DFT results

r²SCAN+rVV10 gives two-layer PdPS an interlayer normal stiffness of 81.6 GPa/nm, a shear stiffness K_s of 14.9 GPa/nm and an interlayer gap between outermost atomic planes of 2.601 Å.
r²SCAN+rVV10 gives bilayer arsenic (remark: this method failed a lab check: normal stiffness) an interlayer normal stiffness of 24.8 GPa/nm.
r²SCAN+rVV10 predicts that bilayer SnI4O12 (remark: this method failed a lab check: normal stiffness) has an interlayer normal stiffness of 132.9 GPa/nm.
r²SCAN+rVV10 gives bilayer CrPS3 an interlayer normal stiffness of 54.9 GPa/nm, a shear stiffness K_s of 12.4 GPa/nm and an interlayer gap between outermost atomic planes of 3.277 Å.
r²SCAN+rVV10 gives two-layer TiTeS an interlayer normal stiffness of 58.4 GPa/nm, a shear stiffness K_s of 17.0 GPa/nm and an interlayer gap between outermost atomic planes of 3.246 Å.
r²SCAN+rVV10 gives two-layer Pd3Pb2Te2 (remark: this method failed a lab check: normal stiffness) an interlayer normal stiffness of 79.7 GPa/nm.
r²SCAN+rVV10 gives two-layer Ca2N (remark: this method failed a lab check: normal stiffness) an interlayer normal stiffness of 114.7 GPa/nm.
r²SCAN+rVV10 gives bilayer Ta2Te3 an interlayer normal stiffness of 65.0 GPa/nm, a shear stiffness K_s of 17.2 GPa/nm and an interlayer gap between outermost atomic planes of 2.415 Å.
r²SCAN+rVV10 predicts that two-layer VF4 (remark: this method failed a lab check: normal stiffness) has an interlayer normal stiffness of 80.4 GPa/nm.
r²SCAN+rVV10 gives bilayer Na2Hf(OH)6 (remark: this method failed a lab check: normal stiffness) an interlayer normal stiffness of 150.4 GPa/nm.
r²SCAN+rVV10 predicts that two-layer Au2S has an interlayer normal stiffness of 69.3 GPa/nm, a shear stiffness K_s of 6.6 GPa/nm and an interlayer gap between outermost atomic planes of 1.619 Å.
r²SCAN+rVV10 predicts that two-layer NbSe3 has an interlayer normal stiffness of 76.3 GPa/nm, a shear stiffness K_s of 17.2 GPa/nm and an interlayer gap between outermost atomic planes of 3.137 Å.
r²SCAN+rVV10 gives two-layer Sr2CoO2Br2 (remark: this method failed a lab check: normal stiffness) an interlayer normal stiffness of 48.0 GPa/nm.
r²SCAN+rVV10 gives two-layer SnS (remark: this method failed a lab check: normal stiffness) an interlayer normal stiffness of 86.8 GPa/nm.
r²SCAN+rVV10 gives two-layer CrSBr (remark: this method failed a lab check: normal stiffness) an interlayer normal stiffness of 31.4 GPa/nm.
r²SCAN+rVV10 predicts that two-layer TiNBr (remark: this method failed a lab check: normal stiffness) has an interlayer normal stiffness of 43.1 GPa/nm.